Within DFT-PBEsol, a neutral germanium vacancy (V_Ge) in SnGeO4 in P-421m, #113 (24-atom host supercell) is found to have a net spin moment of the cell of 3.965 μB and a largest spin moment on one atom of 0.542 μB.